Calculated properties

compound; space group; functional; result
Mn2ZrO6; C2/m; r²SCAN+U shifted to the HSE06 gap; "refractive index at long wavelengths 2.48; electronic permittivity 6.14; refractive index at 589 nm 2.68; birefringence at long wavelengths 0.187; birefringence at 589 nm 0.372; onset of direct absorption at 1 per μm 2.58 eV"
Cs2LaAcO4; P2/m; r²SCAN shifted to the HSE06 gap; "refractive index at long wavelengths 1.90; electronic permittivity 3.61; refractive index at 589 nm 1.94; birefringence at long wavelengths 0.053; birefringence at 589 nm 0.058; Abbe number 34"
C6H4Ag2N4; P21/c; r²SCAN+rVV10 shifted to the HSE06 gap; "refractive index at long wavelengths 2.05; electronic permittivity 4.21; refractive index at 589 nm 2.14; birefringence at long wavelengths 0.335; birefringence at 589 nm 0.373; Abbe number 15"
SrLaFeTiO6; F-43m; r²SCAN+U shifted to the HSE06 gap; "refractive index at long wavelengths 2.23; electronic permittivity 4.96; refractive index at 589 nm 2.31; Abbe number 20; onset of direct absorption at 1 per μm 3.51 eV; calculated onset above band gap 0.11 eV"
Y2MoO6; P42/mnm; r²SCAN shifted to the HSE06 gap; "refractive index at long wavelengths 2.21; electronic permittivity 4.90; refractive index at 589 nm 2.32; birefringence at long wavelengths 0.050; birefringence at 589 nm 0.042; Abbe number 15"
GdSF; P4/nmm; r²SCAN shifted to the HSE06 gap; "refractive index at long wavelengths 2.35; electronic permittivity 5.53; refractive index at 589 nm 2.47; birefringence at long wavelengths 0.181; birefringence at 589 nm 0.238; onset of direct absorption at 1 per μm 2.73 eV"
aluminum monoselenide; C2/m; r²SCAN+rVV10 shifted to the HSE06 gap; "refractive index at long wavelengths 2.41; electronic permittivity 5.80; refractive index at 589 nm 2.56; birefringence at long wavelengths 0.107; birefringence at 589 nm 0.146; onset of direct absorption at 1 per μm 3.30 eV"
Rb2ZnCl2F2; I4/mmm; r²SCAN shifted to the HSE06 gap; "refractive index at long wavelengths 1.61; electronic permittivity 2.58; refractive index at 589 nm 1.62; birefringence at long wavelengths 0.052; birefringence at 589 nm 0.056; Abbe number 57"
NpTaO4; P2/c; r²SCAN shifted to the HSE06 gap; "refractive index at long wavelengths 2.32; electronic permittivity 5.39; refractive index at 589 nm 2.69; birefringence at long wavelengths 0.158; birefringence at 589 nm 0.291; onset of direct absorption at 1 per μm 2.25 eV"
AlTe; R-3m; r²SCAN+rVV10 shifted to the HSE06 gap; "refractive index at long wavelengths 2.73; electronic permittivity 7.47; refractive index at 589 nm 3.03; birefringence at long wavelengths 0.142; birefringence at 589 nm 0.111; onset of direct absorption at 1 per μm 2.63 eV"
La2ZnMnO6; R-3; r²SCAN+U shifted to the HSE06 gap; "refractive index at long wavelengths 2.30; electronic permittivity 5.29; refractive index at 589 nm 2.40; birefringence at long wavelengths 0.052; birefringence at 589 nm 0.058; Abbe number 17"
Na6CoS4; P63mc; r²SCAN shifted to the HSE06 gap; "refractive index at long wavelengths 1.88; electronic permittivity 3.54; refractive index at 589 nm 1.95; birefringence at long wavelengths 0.010; birefringence at 589 nm 0.011; Abbe number 17"
C10H8CoN6O4S2; P-1; r²SCAN+rVV10 shifted to the HSE06 gap; "refractive index at long wavelengths 2.03; electronic permittivity 4.14; refractive index at 589 nm 2.24; birefringence at long wavelengths 0.533; birefringence at 589 nm 0.692; onset of direct absorption at 1 per μm 2.19 eV"
LaCuTa2O7Br; P4/mmm; r²SCAN shifted to the HSE06 gap; "refractive index at long wavelengths 2.20; electronic permittivity 4.85; refractive index at 589 nm 2.47; birefringence at long wavelengths 0.127; birefringence at 589 nm 0.430; onset of direct absorption at 1 per μm 2.19 eV"
RbAlAs2O7; P-1; r²SCAN shifted to the HSE06 gap; "refractive index at long wavelengths 1.67; electronic permittivity 2.80; refractive index at 589 nm 1.69; birefringence at long wavelengths 0.032; birefringence at 589 nm 0.034; Abbe number 56"
Ba3IrO6; Fm-3m; r²SCAN shifted to the HSE06 gap; "refractive index at long wavelengths 2.27; electronic permittivity 5.16; refractive index at 589 nm 2.60; onset of direct absorption at 1 per μm 2.38 eV; calculated onset above band gap 0.58 eV; onset of direct absorption at 10 per μm 2.45 eV"
CoTa3(PO4)6; P1; r²SCAN+U shifted to the HSE06 gap; "refractive index at long wavelengths 1.74; electronic permittivity 3.01; refractive index at 589 nm 1.78; birefringence at long wavelengths 0.029; birefringence at 589 nm 0.039; Abbe number 23"
Na2IrH7; C2/c; r²SCAN+rVV10 shifted to the HSE06 gap; "refractive index at long wavelengths 1.80; electronic permittivity 3.25; refractive index at 589 nm 1.84; birefringence at long wavelengths 0.023; birefringence at 589 nm 0.024; Abbe number 30"
ScNpCl6; C2/m; r²SCAN+rVV10 shifted to the HSE06 gap; "refractive index at long wavelengths 1.86; electronic permittivity 3.46; refractive index at 589 nm 1.92; birefringence at long wavelengths 0.129; birefringence at 589 nm 0.177; Abbe number 16"
TlNpSe2Cl; P21/m; r²SCAN+rVV10 shifted to the HSE06 gap; "refractive index at long wavelengths 2.51; electronic permittivity 6.29; refractive index at 589 nm 2.79; birefringence at long wavelengths 0.282; birefringence at 589 nm 0.601; onset of direct absorption at 1 per μm 1.88 eV"
Rb3LaSb2O8; P-3m1; r²SCAN shifted to the HSE06 gap; "refractive index at long wavelengths 1.73; electronic permittivity 2.98; refractive index at 589 nm 1.76; birefringence at long wavelengths 0.056; birefringence at 589 nm 0.059; Abbe number 36"
Na2LiBiBr6; R3; r²SCAN shifted to the HSE06 gap + SOC; "refractive index at long wavelengths 2.00; electronic permittivity 4.00; refractive index at 589 nm 2.12; birefringence at long wavelengths 0.044; birefringence at 589 nm 0.055; Abbe number 9.3"
Cu2CdSn3S8; R-3m; r²SCAN shifted to the HSE06 gap; "refractive index at long wavelengths 2.72; electronic permittivity 7.38; refractive index at 589 nm 3.22; birefringence at long wavelengths 0.297; birefringence at 589 nm 0.611; onset of direct absorption at 1 per μm 1.76 eV"
MnHfF6; C2/m; r²SCAN+U+rVV10 shifted to the HSE06 gap; "refractive index at long wavelengths 1.51; electronic permittivity 2.29; refractive index at 589 nm 1.52; birefringence at long wavelengths 0.066; birefringence at 589 nm 0.068; Abbe number 80"
TlUSbO6; Imma; r²SCAN shifted to the HSE06 gap; "refractive index at long wavelengths 2.01; electronic permittivity 4.05; refractive index at 589 nm 2.07; birefringence at long wavelengths 0.026; birefringence at 589 nm 0.038; Abbe number 22"
Tl2B2S5; Cmcm; r²SCAN+rVV10 shifted to the HSE06 gap; "refractive index at long wavelengths 2.40; electronic permittivity 5.77; refractive index at 589 nm 2.57; birefringence at long wavelengths 0.364; birefringence at 589 nm 0.413; Abbe number 10"
Cu2MnSnTe2S2; C2; r²SCAN shifted to the HSE06 gap; "refractive index at long wavelengths 3.16; electronic permittivity 10.0; refractive index at 589 nm 3.22; birefringence at long wavelengths 0.256; birefringence at 589 nm 0.610; onset of direct absorption at 1 per μm 1.00 eV"
K3Zr(SO4)F5·H2O; P21/c; r²SCAN shifted to the HSE06 gap; "refractive index at long wavelengths 1.49; electronic permittivity 2.23; refractive index at 589 nm 1.50; birefringence at long wavelengths 0.026; birefringence at 589 nm 0.028; Abbe number 81"
C6H13CdNO9; P21; r²SCAN+rVV10 shifted to the HSE06 gap; "refractive index at long wavelengths 1.60; electronic permittivity 2.55; refractive index at 589 nm 1.61; birefringence at long wavelengths 0.037; birefringence at 589 nm 0.039; Abbe number 61"
Li2AgP4O12; P-1; r²SCAN shifted to the HSE06 gap; "refractive index at long wavelengths 1.68; electronic permittivity 2.81; refractive index at 589 nm 1.74; birefringence at long wavelengths 0.219; birefringence at 589 nm 0.322; onset of direct absorption at 1 per μm 2.51 eV"
Dy3TmS6; R-3; r²SCAN+rVV10 shifted to the HSE06 gap; "refractive index at long wavelengths 2.34; electronic permittivity 5.48; refractive index at 589 nm 2.46; birefringence at long wavelengths 0.034; birefringence at 589 nm 0.035; Abbe number 16"
Nb3SeI3Br3Cl; P3m1; r²SCAN+rVV10 shifted to the HSE06 gap; "refractive index at long wavelengths 2.80; electronic permittivity 7.87; refractive index at 589 nm 3.18; birefringence at long wavelengths 0.461; birefringence at 589 nm 0.133; onset of direct absorption at 1 per μm 1.49 eV"